First-principles data

[r2SCAN+rVV10] P21/c Hf0.5Zr0.5O2 with 12.5% of the cations replaced by Ga, charge-balanced by O vacancies at 3.12% site concentration, in-plane cell vectors of the polar phase's (001) plane scaled by +2% biaxial strain, own orientation of lowest energy, one special quasi-random Hf14Zr14Ga4O62 cell (remark: not checked against measurements): shortest lattice parameter of the pseudocubic cell = 5.096 Å, middle pseudocubic lattice parameter = 5.115 Å, largest pseudocubic lattice parameter = 5.356 Å
[ωB97M-V//ωB97X-D3(BJ)] gas-phase dissociative electron attachment e⁻ + GaCl3(NMe3) → GaCl2(NMe3)⁻ + Cl (remark: not checked against measurements): thermodynamic threshold energy at 0 K = 2.26 eV
[r2SCAN+rVV10 on r2SCAN geometries] an extra La atom in amorphous Al2O3, mean over cells' lowest sites (remark: not checked against measurements; a learned potential made the glass; charge or spin leaves the guest in some cells; a charge between them is left out, as it didn't stay on the guest): (3+/+) thermodynamic transition level above the valence band edge = 3.11 eV
[LAK ΔSCF on r2SCAN geometries] amorphous In-Ga oxide (In:Ga = 1:1), Ga atom (neighbours O at 1.84, 1.84 and 1.87 Å; H at 1.55 Å; nearest metal Ga at 3.11 Å; 1.55 Å from the defect) at interstitial H (charge -1; as H on metal; nearest metals Ga at 1.5 Å, In at 1.9 Å, In at 3.1 Å, Ga at 3.2 Å and Ga at 3.2 Å) (remark: not checked against measurements; a learned potential made the glass; usually not the lowest form at this charge; without the cell's charged background, about 0.2 eV higher per unit of positive charge): core-electron binding energy shift ΔCEBE of Ga 2p from the Ga mean in the defect-free film = -0.26 eV